{"compound": "Zr3HfS8", "space_group": "C2/m, No. 12", "method": "DFT-PBE", "avg. NN distance at the S site (4 neighbors) [Å]": 2.714}
{"compound": "YSc2GaN4", "space_group": "R3m", "method": "DFT-r2SCAN", "lowest zone-centre optic mode frequency (negative when imaginary) [cm⁻¹]": 88.25, "ε∞ (isotropic average)": 8.838, "directionally averaged long-wavelength refractive index": 2.973}
{"compound": "HfSi2N4", "space_group": "Pm, No. 6", "method": "HSE06@PBE", "calculated band gap Eg [eV]": 3.62}
{"compound": "PtRbCsCl6", "space_group": "F-43m, No. 216", "system": "at 4 gigapascals", "method": "DFT-PBE", "directional harmonic mean hole mass ⟨1/mh*⟩⁻¹ [m₀]": 2.702}
{"compound": "Ti3C2F", "space_group": "P-4m2, No. 115", "system": "+2.25% [100]/[001] shear strain", "method": "DFT-PBE", "density of states within about 0.2 eV of the Fermi energy [states/eV per atom]": 0.824, "E_strained − E_unstrained [meV atom⁻¹]": 0.735, "σ_shear [GPa]": 0.870}
{"compound": "SnIn2Ag3", "space_group": "P4/mmm, No. 123", "system": "uniaxial strain ∥ [100]: +2.25%", "method": "LAK", "density of states within about 0.2 eV of the Fermi energy [states/eV per atom]": 0.339}
{"compound": "Ga2IrRu", "space_group": "P4/mmm, No. 123", "method": "DFT (LDA)", "formation enthalpy [eV atom⁻¹]": -0.41}
{"compound": "K3Na3Cu6As4", "space_group": "Cm", "system": "-2.25% biaxial strain in the (001) plane", "method": "PET-OMat-S (machine-learned potential)", "E_strained − E_unstrained [meV atom⁻¹]": 1.855, "average in-plane stress (tensile positive) [GPa]": -0.581}
{"compound": "NaGa2", "space_group": "I4/mmm", "method": "WC", "calculated band gap Eg [eV]": 0.00}
{"compound": "AgLaO2", "space_group": "R-3m, No. 166", "system": "at 5 gigapascals", "method": "r²SCAN+D3(BJ)", "atomic volume [Å³/atom]": 18.3}
{"compound": "NbW", "space_group": "Cmmm", "method": "DFT (LDA)", "remark": "without LO-TO splitting", "highest phonon wavenumber at q = 0 (without LO–TO splitting) [cm⁻¹]": 243}
{"compound": "WVS2Se2", "system": "2D slab", "method": "DFT-PBEsol", "mean NN distance [Å]": 2.394, "distance between the outermost atomic planes [Å]": 3.146, "cell length a [Å]": 3.215, "lattice parameter b [Å]": 5.585, "avg. NN distance at the V site (6 neighbors) [Å]": 2.411}
{"compound": "MoNb", "space_group": "Pm-3m, No. 221", "method": "DFT-PBE", "longitudinal acoustic velocity (polycrystalline average) [km s⁻¹]": 5.907, "polycrystalline shear wave velocity [km s⁻¹]": 2.962, "Debye temperature derived from elastic moduli [K]": 385.0, "experimental value": "Nb0.5Mo0.5 (alloy, bcc, Im-3m): Debye temperature 380 K (calorimetric)"}
{"compound": "SnBaO2", "space_group": "Cmc21, No. 36", "method": "LAK", "directional harmonic mean hole mass ⟨1/mh*⟩⁻¹ [m₀]": 0.590}
{"compound": "Ga2BiScO6", "space_group": "R3, No. 146", "method": "DFT-PBE", "remark": "without LO-TO splitting", "highest phonon wavenumber at q = 0 (without LO–TO splitting) [cm⁻¹]": 616}
{"compound": "FeLi3N2", "space_group": "Ibam, No. 72", "system": "at 8 gigapascals", "method": "DFT-PBEsol", "atomic volume [Å³/atom]": 8.1}